DFT results

reduced-density amorphous InGaZnO<sub>4</sub> (ρ = 5.24 g cm⁻³), O atom (bonded to 3 In and 1 Zn; 3.11 Å from the defect) at an O vacancy holding two H (charge 0; as two H on metals; the missing O was bonded to 2 Ga and 1 Zn; nearest metals Ga at 1.9 Å, Zn at 2.1 Å, Ga at 2.2 Å, In at 3.4 Å and Ga at 3.7 Å)
functional: LAK on r2SCAN geometries
remark: such values missed their lab check; a learned potential made the glass
¹⁷O QCC (C_Q): 3.41 MHz

amorphous In<sub>2</sub>O<sub>3</sub> (a-In<sub>2</sub>O<sub>3</sub>), O atom (bonded to 4 In at 2.11 to 2.37 Å), quenched structure 2, no defects
functional: HSE06 on r2SCAN geometries
remark: such values missed their lab check; a learned potential made the glass
¹⁷O QCC (C_Q): 1.97 MHz

amorphous 1:2:1 indium-gallium-zinc oxide, O atom (bonded to 2 In and 2 Ga at 1.86 to 2.41 Å), quenched structure 2, no defects
functional: HSE06 on r2SCAN geometries
remark: such values missed their lab check; a learned potential made the glass
¹⁷O QCC (C_Q): -1.64 MHz

amorphous 5:1:6 indium-gallium-zinc oxide, O atom (bonded to 4 Zn; 3.41 Å from the defect) at an O vacancy (charge 0; the missing O was bonded to 2 In and 2 Zn; nearest metals Zn at 2.1 Å, In at 2.3 Å, Zn at 2.3 Å, In at 2.5 Å and Zn at 2.9 Å)
functional: LAK on r2SCAN geometries
remark: such values missed their lab check; a learned potential made the glass; it may ionize in a larger cell
¹⁷O QCC (C_Q): 1.65 MHz

amorphous 3:1:2 indium-gallium-zinc oxide, O atom (bonded to 1 Ga and 3 Zn at 1.85 to 2.11 Å), quenched structure 6, no defects
functional: LAK on r2SCAN geometries
remark: such values missed their lab check; a learned potential made the glass
¹⁷O QCC (C_Q): -3.24 MHz

non-crystalline In-Ga oxide of metal composition In:Ga = 1:1, O atom (bonded to 1 In and 2 Ga at 1.82 to 2.27 Å), quenched structure 4, no defects
functional: LAK on r2SCAN geometries
remark: such values missed their lab check; a learned potential made the glass
¹⁷O QCC (C_Q): 4.97 MHz

non-crystalline Ga-Zn oxide of metal composition Ga:Zn = 5:1, O atom (bonded to 4 Ga; 3.13 Å from the defect) at an O vacancy (charge 0; the missing O was bonded to 3 Ga; nearest metals Ga at 1.5 Å, Ga at 1.9 Å, Ga at 2.5 Å, Ga at 3.1 Å and Ga at 3.5 Å)
functional: HSE06 on r2SCAN geometries
remark: such values missed their lab check; a learned potential made the glass
¹⁷O QCC (C_Q): 2.50 MHz

amorphous 1:3:2 indium-gallium-zinc oxide, O atom (bonded to 2 In and 1 Ga; to 3 In and 1 Ga without the defect; 2.74 Å from the defect) at interstitial H (charge -1; as H on metal; nearest metals Zn at 1.9 Å, In at 1.9 Å, Ga at 2.6 Å, In at 2.8 Å and Zn at 2.8 Å)
functional: DFT (r2SCAN)
remark: such values missed their lab check; a learned potential made the glass; usually not the lowest form at this charge; includes a lasting rearrangement of the glass
¹⁷O QCC (C_Q): 4.02 MHz
electric-field-gradient (EFG) asymmetry η: 0.36